Compound  Method  Remark  Result
B_Si defect coordinated to 1 Ti and 4 Si at site 1 in plane 1 of Si/a-Ti0.50Si0.50 junction sample 23  r2SCAN (VASP, relaxed)  -  energy change on segregation from the bulk -0.62 eV; electron Schottky barrier shift Δφ_Bn 0.133 eV; dopant-induced volume change ΔV -8.07 Å^3
substitutional P on Si site 1 (1 Ge and 3 Si neighbors) in layer 3 of the a-Ti0.33(Si,Ge)0.67/Si0.5Ge0.5 interface (sample 3)  HSE06 + SOC  -  energy change on segregation from the bulk -0.85 eV; electron Schottky barrier shift Δφ_Bn -0.800 eV
Σ13(510) boundary of Mo with C segregated to both interstitial position 1 and the compact substitutional site  PET-MAD (a learned potential, grain ang: 18, relaxed ang: 12)  -  segregation energy normalised per defect -1.33 eV; grain boundary energy -0.0200 J m⁻²; excess volume ΔV/A 0.723 Å
oxygen on a monolayer of Rh on Ru(0001), after 10 L of O2 at 450 K  PET-MAD (a learned potential)  -  differential O adsorption energy at the final coverage -1.76 eV; adsorption energy averaged over all adsorbed O atoms -2.37 eV
intergranular boundary parallel to (11-24) in Ru  LDA (CP2K, unrelaxed, basis: double-ζ polarised, transmission mesh ang: 130)  -  specific resistance 0.777 fΩ m²
a Σ19(331) grain boundary in Cu with S for its tight atom  PET-MAD (a learned potential)  -  segregation energy normalised per defect -0.0900 eV; excess volume ΔV/A 1.31 Å
silicon diffusion via Si⁰-Si²⁺-O at the model A SiO2/Si(001) interface (entry 7, Si-Si bond length 2.40 Å, Si-O-Si bond angle 136°)  r2SCAN (CP2K, on a learned potential's structure)  -  formation energy with the atom's chemical potential taken in crystalline Si 3.14 eV
oxygen on a monolayer of Cu on Rh(111) at +3.5% strain  the mean of r2SCAN and BEEF-vdW  -  energy of adsorption of additional oxygen from 1/2 up to 1 monolayer coverage 0.32 eV; energy to exchange the top two layers with adsorbed oxygen 0.078 eV per atom
Sb_Si defect coordinated to 1 Co and 4 Si at site 2 in plane 2 of Si/a-Co0.50Si0.50 junction sample 1  r2SCAN (our DFT code, on VASP's structure)  -  energy change on segregation from the bulk -0.61 eV; electron Schottky barrier shift Δφ_Bn -0.170 eV
oxygen on a monolayer of Ir on Ir on Pd(111) at +0.6% strain  HSE06 (VASP, free layers: 2, layers: 4)  -  adsorption energy ΔE_O at θ = 1/4 ML -1.45 eV; work function at 1/4 ML relative to the clean surface 0.63 eV
chemisorbed oxygen on Ir(111)  the mean of r2SCAN and BEEF-vdW  may be unconverged  work function at 1/4 ML relative to the clean surface 0.24 eV
P migration along Si³⁺–O–Si⁴⁺ in model C of the Si(110)/SiO2 interface (across site 5, Si–O–Si bond angle 132°)  HSE06  -  formation energy with the atom's chemical potential taken in crystalline Si 2.40 eV; hop reaction energy (E_FS − E_IS) 0.220 eV; migration barrier height ΔE_m 1.73 eV
O2 on (0001)-oriented titanium with an oxygen adlayer of 1/4 monolayer  HSE06 (our DFT code)  -  E_a for O2 dissociation 0.00 eV; O2 dissociative adsorption energy E_ads -12.02 eV; initial work function before O2 adsorbs 4.35 eV
a-Mo0.33Si0.67/Si (contact sample 2, dopant: In_Si, plane 4, site 1, NN: 4 Si)  r²SCAN  -  dopant-induced volume change ΔV 9.73 Å^3; energy left over after taking out the dopant atom -0.00055 eV; magnitude of the residual volume change ΔV_res after dopant removal 2.5 Å^3
oxygen on a monolayer of Ru on Os on Ru(0001) at -2% strain  the mean of r2SCAN and BEEF-vdW  -  adsorption energy ΔE_O at θ = 1/4 ML -2.66 eV; work function at 1/4 ML relative to the clean surface 0.26 eV; energy to exchange the top two layers with adsorbed oxygen 0.16 eV per atom
Σ3(112) boundary in tungsten with H occupying interstitial void 3 and P substituting for W at the compressed site  HSE06 (VASP, on a learned potential's structure, coarse mesh)  -  segregation energy normalised per defect -0.55 eV; grain boundary energy -0.51 J m⁻²
Ge diffusing along the O-Si(IV)-O linkage in vitreous SiO2 (model A, around site 9, Si-O-Si bridging angles 123° and 127°)  HSE06  -  formation energy with the atom's chemical potential taken in crystalline Si 3.79 eV
a (10-13) grain boundary in Ru with C in hole 1  LDA (VASP, on a learned potential's structure, mesh ang: 32)  -  segregation energy normalised per defect -1.28 eV
Cu Σ11(113) with O_Cu at the tight GB site (cell ×2)  r²SCAN  -  segregation energy normalised per defect -0.0500 eV; grain boundary energy 0.31 J m⁻²; excess volume ΔV/A 0.691 Å
substitutional As on Si site 2 (2 Ge and 2 Si neighbors) in layer 1 of the a-Ti0.50(Si,Ge)0.50/Si0.5Ge0.5 interface (sample 11)  HSE06 + SOC  -  energy change on segregation from the bulk -0.79 eV; electron Schottky barrier shift Δφ_Bn -0.570 eV
Si¹⁺–Si³⁺–O diffusion pathway for boron in Si(001)/SiO2 interface model A (entry 6, d_Si–Si = 2.38 Å, θ_Si–O–Si = 134°) in the +1 charge state  HSE06 (CP2K, on a learned potential's structure, auxiliary basis: admm-tz2p)  -  migration barrier height ΔE_m 1.27 eV
Ga hopping along O-Si⁴⁺-O at a Si(110)/SiO2 interface, model E (around 30: Si-O-Si 169° and 150°) with charge +1  HSE06 (VASP, on a learned potential's structure, mesh: 2)  -  formation energy ΔE_f w.r.t. the atom in c-Si and a host carrying the same net charge 2.29 eV
Al substituting for Si on the film side of the interface between Si and amorphous Ti0.50Si0.50 (sample 2, site 5, coordinated by 6 Ti and 3 Si)  r²SCAN  -  dopant-induced volume change ΔV 0.932 Å^3; energy left over after taking out the dopant atom 0.00018 eV; magnitude of the residual volume change ΔV_res after dopant removal 0.18 Å^3
a-Ti0.50Si0.50/Si (contact sample 14, dopant: As_Si, plane 4, site 1, NN: 4 Si)  r2SCAN (VASP, relaxed, k points: 4)  -  energy change on segregation from the bulk -0.43 eV; electron Schottky barrier shift Δφ_Bn -0.247 eV; dopant-induced volume change ΔV -7.73 Å^3
O/Y(0001) (ε = +3%)  the mean of r2SCAN and BEEF-vdW  the structure didn't stay intact  adsorption energy ΔE_O at θ = 1/4 ML -6.50 eV; differential adsorption energy of oxygen on going from 1/4 to 1/2 monolayer -6.42 eV; energy to exchange the top two layers with adsorbed oxygen 0.00 eV per atom
a Σ9(114) grain boundary in Mo with S in hole 1 and C in hole 3 and S for its tight atom  r2SCAN (CP2K, on a learned potential's structure, mesh ang: 28, transmission mesh ang: 130)  -  specific resistance 1.634 fΩ m²
adsorbed oxygen on a single-layer Mo skin on W(110)  BEEF-vdW (VASP, free layers: 2, k points: 12, layers: 4)  -  adsorption energy ΔE_O at θ = 1/4 ML -4.14 eV; O–surface stretching frequency at 1/4 ML 468 cm⁻¹
S hopping along Si¹⁺-O-Si⁴⁺ at a Si(110)/SiO2 interface, model C (across 10: Si-O-Si 135°)  HSE06 (CP2K, on relaxed structures)  -  formation energy with the atom's chemical potential taken in crystalline Si 0.87 eV
Se for Si in plane 2 (site 2, with 4 Si as neighbours) at a contact of amorphous Ni0.50Si0.50 on Si, sample 4  a tunnelling model on HSE06 + SOC  -  log₁₀ of contact resistivity ρ_c in Ω-cm² -9.21
sulfur dopant replacing germanium at site 6 of atomic plane 5 (coordinated by 1 Ge and 3 Si) at the interface between Si0.5Ge0.5 and amorphous Ti0.50(Si,Ge)0.50, wide sample 3  HSE06 + SOC  -  energy change on segregation from the bulk -0.84 eV; electron Schottky barrier shift Δφ_Bn -0.725 eV
insertion of CF2 into the H3Si–SiH3 bond  ωB97M-V (Psi4)  -  singlet–triplet gap of the inserting species 250.71 kJ mol⁻¹
oxygen on a monolayer of Rh on Pt(111) at -1.3% strain  r2SCAN (our DFT code, four layers)  -  adsorption energy ΔE_O at θ = 1/4 ML -2.68 eV; work function at 1/4 ML relative to the clean surface 0.38 eV